Crystal	Symmetry	Functional	Computed energy gap [eV]
SrCaGe	P4/nmm	optPBE-vdW	0.4